Computed values

## bare wurtzite ZnO(10-10), reaction NH3 → NH2* + H* (dissociative adsorption), 1.34 nm² cell
r2SCAN+rVV10 results
remark: charges from the smooth valence density
Bader charge on the reacting Zn atom in the transition state: 1.24 e
Bader charge on the reacting O atom in the transition state: -1.30 e
Bader charge on the reacting N atom in the transition state: -1.34 e
Bader charge on the reacting H atom in the transition state: 0.59 e